{"compound": "Pb2HfTiO6", "space_group": "P4/mmm", "system": "at 5 GPa", "method": "MACE-MPA-0 (machine-learned potential)", "average volume per atom [Å³/atom]": 13.1}